DFT results

formula, case, functional, remark, result
Ga vacancy near the interface of Al2O3 on GaN(0001), "6.1 Å into the GaN from interface 1, the Ga face, (0001), of GaN against Al2O3, at a site bonded to 4 N", TASK, one site in one model; the defect moves or rebonds away from this site; the same calculation in HSE06 missed its lab check, thermodynamic charge-state transition energy (+3/0) from the valence band top of GaN 0.15 eV
clean TiN(100), "bis(cyclopentadienyl)dihydridomolybdenum adsorbed, 1.16 nm² cell, gas at 10 Pa", transition-state theory on rev-vdW-DF2//r²SCAN+rVV10, not checked against measurements; crowded by its periodic images; the adsorbed molecule has a nearly broken bond, "log10 of the equilibrium fractional coverage by the intact molecule at 250 °C, ignoring reactions 0.0"